Calculated properties

SrMoSe4 [I41/amd] | HSE06 | heat of formation -0.86 eV atom⁻¹
Ba2SiOSe3 [P21/m] | r²SCAN | heat of formation -2.01 eV atom⁻¹
ScSi2 [Cmcm] | LDA | heat of formation -0.64 eV atom⁻¹
YGaCl6 [Fm-3m] | AM05 | heat of formation -1.53 eV atom⁻¹